Calculated properties

Compound, Space group, System, Method, Remark, Specific surface energy [J m⁻²]
Mo2CrLiO8(10-1) surface, P-1, -, r²SCAN+U, -, 0.48
Ir4YCa(211) surface, F-43m, -, r²SCAN, -, 2.08
GaMgAgSe3(31-1) surface, Cm, -, r²SCAN+rVV10, -, 0.54
Ba3MoN3, P63/m, (10-11) surface, r²SCAN, -, 0.63
Ti4Zr4Pb7SrO24(113) surface, Fmm2, -, r²SCAN, -, 1.10
Pd3MnGe2(0001) surface, P-62m, -, r²SCAN, -, 1.36
laihunite (Fe3Si2O8), -, (10-2)-oriented surface, r²SCAN, perhaps lowered by a distortion, 0.80
Al5Mn2Sc(001) surface, I4/mmm, -, r²SCAN, -, 1.53